DFT results

When a neutral As antisite on the In site (As_In) (next to 6 As) in In3As2Sb (P-3m1, #164) (24-atom supercell) is calculated with optB86b-vdW, the density of states N(E) averaged over approximately EF ± 0.4 eV is 0.455 states/eV per atom.